Computed values

When a neutral strontium vacancy in monoclinic CsSrN$_9$ (No. 15) (44-atom cell) is calculated with HSEsol, the calculated largest E$_g$ near the Fermi energy is 4.104 eV, the calculated HOMO-LUMO energy gap ΔE$_{HL}$ is 0.957 eV, the total spin moment per cell is 2 μB and the largest on-site spin moment is 0.198 μB.
When a (10$\bar{1}$1)-oriented rhombohedral Ni$_4$Zn surface (No. 166) (6.5 Å film) is calculated with r²SCAN, the electron work function is 4.5 eV.
When orthorhombic Bi$_4$Te$_3$S$_3$ (No. 31) is calculated with MACE-MPA-0 (machine-learned potential) (remark: doubtful: it includes the strain energy of another functional's geometry), the mixing energy relative to Bi$_2$S$_3$ and Bi$_2$Te$_3$ in the Pnma structure is 46.04 meV/atom.
When a (110)-oriented tetragonal Ca$_5$Pd$_4$Ag surface (No. 123) (7.4 Å film) is calculated with r²SCAN, the electron work function is 3.2 eV.
We ran PBE0@PBE on the (100) surface of K2HOBr (P21/m) (12.6 Å film) and found that its ionisation energy is 6.2 eV.
We ran HSE on a (11$\bar{2}$0)-oriented hexagonal Co$_3$Zn surface (No. 187) (5.0 Å film) (remark: doubtful: the cells may be in different spin or electronic states, so their differences needn't come from the stated change) and found that its magnetic moment is 1.5 Bohr magnetons per atom.
When the (110) surface of half-Heusler TiNiGe (F-43m) (11.9 Å film) is calculated with HSE, the calculated band gap E$_g$ is 0.5 eV.
When a neutral zirconium-on-hafnium antisite defect in monoclinic Y$_2$HfZrN$_4$ (No. 10) (32-atom cell) is calculated with HSE, the electronic DOS in a window of about ±0.4 eV centered on the Fermi energy is 0.193 states/eV per atom.
When a substitutional iron impurity at the aluminum site in beta-Al$_2$TiO$_5$ (1 in 12) is calculated with r²SCAN, the total spin moment per cell is 5 μB and the largest on-site spin moment is 3.959 μB.
When a (110)-oriented tetragonal Mg$_2$Sc$_3$Cu surface (No. 123) (9.2 Å film) is calculated with r²SCAN, the calculated band gap E$_g$ is 0.0 eV.
When a (110)-oriented tetragonal Ru$_4$AuAl$_5$ surface (No. 123) (4.3 Å film) is calculated with GGA-PBEsol, the surface energy γ is 2.2 J/m2.
We ran r²SCAN on a neutral gold vacancy (14-fold site) in triclinic SrAu$_{10}$Zn$_2$ (No. 2) (26-atom cell) and found that its average outward movement of the atoms coordinating the defect site is -0.030 Å and its maximum host-atom displacement Δr$_{max}$ is 0.175 Å.